Computed values

At the r²SCAN level, Y6RhS5 [C2/m] shows an imaginary part of the interband dielectric function at 0.5 eV of 44, an imaginary part of the interband dielectric function at 0.75 eV of 35, an imaginary part of the interband dielectric function at 1 eV of 25, an imaginary part of the interband dielectric function at 1.25 eV of 19, an imaginary part of the interband dielectric function at 1.5 eV of 15 and an imaginary part of the interband dielectric function at 2 eV of 8.2.

At the r²SCAN level, rhombohedral LaHfAs₂ [R3̄m] shows an imaginary part of the interband dielectric function at 0.5 eV of 14, an imaginary part of the interband dielectric function at 0.75 eV of 10, an imaginary part of the interband dielectric function at 1 eV of 6.2, an imaginary part of the interband dielectric function at 1.25 eV of 5.8, an imaginary part of the interband dielectric function at 1.5 eV of 5.3 and an imaginary part of the interband dielectric function at 2 eV of 7.9.

According to r²SCAN, orthorhombic Nb₆GaSn [Amm2] has an imaginary part of the interband dielectric function at 0.5 eV of 60, an imaginary part of the interband dielectric function at 0.75 eV of 67, an imaginary part of the interband dielectric function at 1 eV of 56, an imaginary part of the interband dielectric function at 1.25 eV of 38, an imaginary part of the interband dielectric function at 1.5 eV of 37 and an imaginary part of the interband dielectric function at 2 eV of 25.

At the r²SCAN level, orthorhombic Y₂ZnSnGe [Pmmn] shows an imaginary part of the interband dielectric function at 3 eV of 11 and an imaginary part of the interband dielectric function at 5 eV of 10.

At the r²SCAN level, orthorhombic Au₈In₂Sn [Immm] shows an imaginary part of the interband dielectric function at 0.5 eV of 140, an imaginary part of the interband dielectric function at 0.75 eV of 90, an imaginary part of the interband dielectric function at 1 eV of 59, an imaginary part of the interband dielectric function at 1.25 eV of 36, an imaginary part of the interband dielectric function at 1.5 eV of 23 and an imaginary part of the interband dielectric function at 2 eV of 16.

At the r²SCAN level, tetragonal Ca₂RhPd₃Ga₄ [P4̄m2] shows an imaginary part of the interband dielectric function at 3 eV of 5.9 and an imaginary part of the interband dielectric function at 5 eV of 5.3.

According to r²SCAN, BaPtGeSi2 [I4mm] has an imaginary part of the interband dielectric function at 3 eV of 17 and an imaginary part of the interband dielectric function at 5 eV of 7.7.

According to r²SCAN, orthorhombic Pd₃Ag [Cmmm] has an imaginary part of the interband dielectric function at 3 eV of 9.0 and an imaginary part of the interband dielectric function at 5 eV of 5.0.

At the r²SCAN level, orthorhombic CoRu [Pmma] shows an imaginary part of the interband dielectric function at 0.5 eV of 128, an imaginary part of the interband dielectric function at 0.75 eV of 96, an imaginary part of the interband dielectric function at 1 eV of 83, an imaginary part of the interband dielectric function at 1.25 eV of 64, an imaginary part of the interband dielectric function at 1.5 eV of 57 and an imaginary part of the interband dielectric function at 2 eV of 42.

At the r²SCAN level, rhombohedral Pd₄GaAl₃ [R3̄m] shows an imaginary part of the interband dielectric function at 3 eV of 8.2 and an imaginary part of the interband dielectric function at 5 eV of 5.3.

According to r²SCAN, rhombohedral Sc₈P₃NS₄ [R3̄m] has an imaginary part of the interband dielectric function at 0.5 eV of 20, an imaginary part of the interband dielectric function at 0.75 eV of 11, an imaginary part of the interband dielectric function at 1 eV of 6.4, an imaginary part of the interband dielectric function at 1.25 eV of 4.9, an imaginary part of the interband dielectric function at 1.5 eV of 3.6 and an imaginary part of the interband dielectric function at 2 eV of 3.6.

According to r²SCAN, rhombohedral Sr₂Rh₃Ga [R3̄m] has an imaginary part of the interband dielectric function at 3 eV of 9.3 and an imaginary part of the interband dielectric function at 5 eV of 6.3.

According to r²SCAN, orthorhombic Y₂Ag₃In [Fmmm] has an imaginary part of the interband dielectric function at 0.5 eV of 83, an imaginary part of the interband dielectric function at 0.75 eV of 53, an imaginary part of the interband dielectric function at 1 eV of 31, an imaginary part of the interband dielectric function at 1.25 eV of 19, an imaginary part of the interband dielectric function at 1.5 eV of 15 and an imaginary part of the interband dielectric function at 2 eV of 12.

At the r²SCAN level, monoclinic Mg₄Zn₃Ga₄ [P2/m] shows an imaginary part of the interband dielectric function at 0.5 eV of 83, an imaginary part of the interband dielectric function at 0.75 eV of 50, an imaginary part of the interband dielectric function at 1 eV of 37, an imaginary part of the interband dielectric function at 1.25 eV of 31, an imaginary part of the interband dielectric function at 1.5 eV of 35 and an imaginary part of the interband dielectric function at 2 eV of 30.

According to r²SCAN, rhombohedral Ta₂Nb₃Mo₂ [R3̄m] has an imaginary part of the interband dielectric function at 3 eV of 20 and an imaginary part of the interband dielectric function at 5 eV of 21.

At the r²SCAN level, monoclinic Mg₈Cu₂In [C2/m] shows an imaginary part of the interband dielectric function at 3 eV of 4.6 and an imaginary part of the interband dielectric function at 5 eV of 1.3.